Computed values

At the PBEsol level, a neutral antimony-on-phosphorus antisite defect in orthorhombic Al3P2Sb (Imm2, No. 44) (54-atom simulation cell, with respect to the elemental phases) shows a formation energy E_f of 1.19 eV.
According to HSE06, the (100) surface of CuBiS2 (Fdd2) (7.6 Å film) has an electron affinity χ of 3.07 eV.